First-principles data

crystal & case & method & remark & BE(C 1s) relative to E$_{vac}$ of the surface prior to adsorption (single-line experimental calibration) [eV] \\
\hline
α-cristobalite SiO2(101) with 4.9 single silanols per nm² & C atom (in C2H6Al; bonded to 3 H and Al; one of 2 alike) of the adsorbed product of the step O-SiMe3* + Al2Me6 → O-Al2Me5* + SiMe4 (earlier: SiMe3(NMe2) binds at O-H and loses NMe2 as HNMe2), coverage 0.61 per nm² & PBEsol ΔSCF on r²SCAN+rVV10 geometries & its lab check passed, but had no case like this; the product may have lower forms & 289.02 \\